When CaV2O6 (C2/m) is calculated with r2SCAN (remark: with a line 72% as strong at 729 cm⁻¹), the strongest Raman line between 700 and 1400 cm⁻¹ is 1001 cm⁻¹. When the potassium niobium oxide KNb3O8 (Cmcm, No. 63) is calculated with r2SCAN (remark: with a line 72% as strong at 888 cm⁻¹), the strongest Raman line between 700 and 1400 cm⁻¹ is 962 cm⁻¹.